MgMnTe2 (P-4m2), Ga substituting for Mg, 1 in 8 / DFT-PBE (remark: doubtful) / M_tot per cell: 0.495 μB / maximum site-projected spin moment: 4.152 μB
magnesium zinc oxide (MgZn5O6) (R3), neutral O vacancy (site 3 of 4), 24-atom supercell, referenced to the pure elements / PBE+D3 (remark: doubtful: it includes the strain energy of another functional's geometry) / formation energy: 3.84 eV
Al2 As1 In2 P3 (Pmm2) / MACE-MPA-0 (machine-learned potential) / cell volume per atom: 24.1 A^3/atom
PtPdSi2 (Pmn21), (100) surface, 3.5 Å film / rev-vdW-DF2 / average DOS within approximately ±0.2 eV of the Fermi level: 0.599 states/eV per atom
Hf1 O7 Si1 Y2 (Cm), (010) surface, 9.2 Å thick film / DFT-PBE (remark: doubtful: it includes the strain energy of another functional's geometry) / E_surf: 1.10 J/m^2
hafnium tantalum tin sulfide (HfTaSn2S8) (P2/m) / rev-vdW-DF2 / average DOS within approximately ±0.4 eV of the Fermi level: 0.181 states/eV per atom
Ge1 Sb4 Sn1 Te8, isolated sheet / DFT (LDA) (remark: doubtful) / VBM depth below vacuum: 4.66 eV
Sb2 Se1 Te2 (P1), neutral Te vacancy (site 2 of 4), 30-atom simulation cell / PBE+D3(BJ) / mean radial shift ⟨Δr⟩ of the defect's first neighbours (negative if inward): -0.198 Å / greatest distance moved by any host atom: 0.600 Å
F2 H2 K2 Mg1 (I4/mmm), (001) surface, 13.3 Å thick film / HSE06@PBE / calculated smallest direct gap: 4.675 eV
S2 Se1 Sn2 Te1 (P3m1), neutral Sn-on-Te antisite defect, -0.75% biaxial strain in the (0001) plane of the ordered structure, 24-atom supercell, referenced to the pure elements / optB88-vdW (remark: doubtful: it includes the strain energy of another functional's geometry) / formation energy: -0.44 eV
strontium lead titanium oxide (Sr2PbTiO6) (I4/m) / DFT-PBE / calculated E_gap: 1.67 eV
S1 Se1 Sn1 (P3m1), isolated sheet, thickness 1 layer / RPBE+D3 (remark: doubtful) / CBM depth below vacuum: 4.71 eV